Calculated properties

compound, space group, theory, remark, result
Mg₂Ga₂Se₂S₃, "P3̄m1, no. 164", G0W0@r2SCAN (with r2SCAN's spin-orbit coupling added), -, smallest direct bandgap in single-shot GW (G₀W₀) with spin–orbit effects 3.01 eV; calculated minimum direct gap minus fundamental gap from G0W0 with spin-orbit coupling 0.00 eV
Mg₂VO₃, "P3̄m1, no. 164", r2SCAN+U, -, "stabilisation energy of non-collinear magnetic order with respect to the lowest-energy collinear order 9.8 meV per magnetic atom; noncollinear stabilization energy with the crystal structure held fixed 27.6 meV per magnetic atom; noncoplanar stabilization energy relative to the most stable coplanar or collinear spin configuration 0.0 meV per magnetic atom; energy lowering from the trial's own spin structure to the most stable one found, whether collinear or non-collinear 9.8 meV per magnetic atom; spin-spin angle θ_ij of the nearest noncollinear pair 120 degrees; net magnetization per magnetic atom after relaxation of the spin directions 0.00 μ_B"
Ho₃GaS₆, "Cmc2₁, no. 36", r2SCAN, -, volume per atom 22 Å³/atom
(211) AuSi surface, "Pnma, no. 62", r2SCAN, -, specific surface energy 0.7 J m-2
Ga2GeSe, I-42d, HSE06, -, net spin moment 0.0 μ_B/atom
Nb2Mn3Si, P63/mmc, r2SCAN, -, formation enthalpy -0.3 eV per atom
Ca₃Bi₄, "Fdd2, no. 43", "Meep, on r2SCAN", -, wire grid polarizer contrast ratio at 248 nm 23.1 dB; wire-grid polarizer transmittance at 248 nm 45 %
BaCu2O2, I41/amd, a fit to the RPA's screening (on r2SCAN's bands), -, inverse screening radius 1.31 Å⁻¹
RbKTe, "P4/nmm, no. 129", r2SCAN+rVV10, -, "r2SCAN-BTE phonon thermal conductivity at 300 K, maximised over all directions 0.92 W/(m K)"
MnRh, "Pm3̄m, no. 221", r2SCAN, the magnetic order is undecided, net spin moment 2.1 μ_B/atom
(011̄5) Sr₂GaSbO₆ surface, "R3̄, no. 148", r2SCAN, may be polar, specific surface energy 1.4 J m-2
La3MnFeS7, P63, r2SCAN, -, "cutoff MFP giving half of the total lattice thermal conductivity at 300 K by the BTE with the r2SCAN meta-GGA 46.2 nm; τ_4ph⁻¹/τ_tot⁻¹ for heat-carrying modes (r2SCAN-BTE, T = 300 K) 6.1 %"
Ti4GeC3, P63/mmc, r2SCAN, -, formation enthalpy -1.0 eV per atom
trirutile CuTa₂O₆, -, r2SCAN+U, -, net spin moment 0.0 μ_B/atom
Li₇V₅O₁₂, "C2/m, no. 12", r2SCAN+U, -, volume per atom 9 Å³/atom
CaSb₃, "P1̄, no. 2", r2SCAN+rVV10, -, calculated density 5.65 g/cm³; decomposition energy (negative if stable) 15 meV atom⁻¹; energy of cohesion 3.18 eV per atom; DOS(E_F) 0.05 per eV per atom